CuAg3Zn2Ge2Se8 (C2) by PET-OMat-S (machine-learned potential) → polycrystalline shear wave velocity 1.869 km s⁻¹, Debye temperature from elastic constants 213.8 K